Calculated properties

cubic Be4FePb intermetallic in F-43m by r2SCAN -> formation energy 0.4 eV/atom
orthorhombic In5NSb4 in Cmmm by PET-OMAD-S (machine-learned potential) (remark: without LO-TO splitting) -> highest zone-center phonon 359 cm-1